HSE06-D3(BJ)//r2SCAN+rVV10 with a ωB97M-V cluster correction run on 2×1-reconstructed Ge(001), otherwise Cl-terminated, reaction GeH2(g) → GeH2* (addition to dangling bonds; the Ge atom bridges the two sites) at the two atoms of one dimer (bare Ge and bare Ge), A = 2.56 nm² per surface cell (remark: not checked against measurements) finished: reaction energy (from the separated reactants to the product) = -2.48 eV
r2SCAN+rVV10//rev-vdW-DF2 run on SiH3Cl* → SiH2Cl* + H* step on NiSi(111) with Ni/Si termination and a dmap precoverage of 1.9 nm⁻², 1.54 nm² cell, dmap: 1-dimethylamino-2-propoxide (remark: not checked against measurements; the layer rearranges into a lower form than its reference; the layer has a lower arrangement that the search missed) finished: reaction energy (each species adsorbed separately) = -0.92 eV
r2SCAN+rVV10 run on bare (0001) surface of α-Al2O3, etch step *AlF2 + HF(g) → *AlF2-F + H (on 1 O), where F is shared with Al (HF splitting its H-F bond; once the site has reacted with 2 HF), surface area of 1.37 nm² per cell (remark: not checked against measurements) finished: reaction energy (from the separated reactants to the product) = -3.48 eV
rev-vdW-DF2 run on reaction Ni(CH3CH(CH3)NC(CH3)NC(CH3)CH3)(iPr-amd)* → Ni(iPr-amd)* + CH3CH(CH3)NC(CH3)NC(CH3)CH3* on Al-terminated Ni2Al3(10-11), iPr-amd: N,N'-diisopropylacetamidinate (remark: this method puts whole depositions too far uphill) finished: reaction energy (each species adsorbed separately) = -1.33 eV
RPBE//rev-vdW-DF2 run on the reaction Al(acac)(CH3)* → Al(CH3)* + acac* on Rh(100), acac: acetylacetonate (remark: this method puts whole depositions too far uphill) finished: reaction energy (each species adsorbed separately) = 0.39 eV
PBE0-D3(BJ) on r2SCAN+rVV10 geometries run on vitreous ZnSnO3, reaction Sn-O + HF → Sn-F + H-O of one molecule with one Sn-O bond, averaged over 3 representative bonds (remark: the same calculation in r2SCAN+rVV10 missed its lab check on reaction energies; a learned potential made the glass; the search is unsure in glasses with a metal; many such bonds gave no path; at some sites the attacked bond doesn't fully break; at some sites it includes a lasting rearrangement of the glass) finished: reaction energy (from the free gas and the empty glass, negative if favourable) = -0.11 eV
optB88-vdW//rev-vdW-DF2 run on elementary step acac* → CH3C(O)CHC(CH2)O* + H* on the (100) surface of iridium, acac: acetylacetonate (remark: not checked against measurements) finished: reaction energy (each species adsorbed separately) = -0.48 eV
RPBE//rev-vdW-DF2 run on the reaction H2O* + O* → 2 OH* on Hf/N-terminated HfN(100) (remark: not checked against measurements) finished: reaction energy (each species adsorbed separately) = -1.48 eV
rev-vdW-DF2//r2SCAN+rVV10 run on (001)-(2×1) surface of Ge, clean away from the reaction site, reaction CH3* + H* → CH4(g) (recombinative desorption) at the two atoms of one dimer (Ge-CH3 and Sn-H), A = 2.56 nm² per surface cell (remark: not checked against measurements; the surface rearranged as it relaxed) finished: reaction energy (to the separated products) = 0.15 eV, reaction energy (to the adsorbed products, before desorption) = 0.00 eV, desorption energy of the gaseous product = 0.15 eV
rev-vdW-DF2 run on MoO2Br2* + Si* → MoO2Br* + SiBr* on tetragonal MoSi2(110) with mixed Mo/Si termination (remark: this method puts whole depositions too far uphill) finished: reaction energy (each species adsorbed separately) = 0.48 eV
rev-vdW-DF2//r2SCAN+rVV10 run on bare m-ZrO2(001), etch step HCl(g) → Cl (on 2 Zr) + H (on 1 O), with the surface's O-Zr formed (HCl splitting its H-Cl bond, starting over Zr and O), simulation cell of 1.07 nm² (remark: not checked against measurements; the surface is metastable, as it has a lower form) finished: reaction energy (from the separated reactants to the product) = -1.44 eV
rev-vdW-DF2//r2SCAN+rVV10 run on bare cubic TaN(100), distorted, etch step *NH2 + *NH → *N + NH3(g) (NH3 forming from NH2 and a neighbouring NH; once the site has reacted with 3 HCl), surface area of 1.54 nm² per cell (remark: not checked against measurements; its electronic state is in doubt; other bonds change too; the ideal slab's distortion is peculiar to this cell; the initial surface may have a lower form; the reference surface relaxed to a lower form) finished: reaction energy (to the separated products) = 1.49 eV, reaction energy (to the separated products, at the best site found) = 0.87 eV, reaction energy (to the adsorbed products, before desorption) = -0.38 eV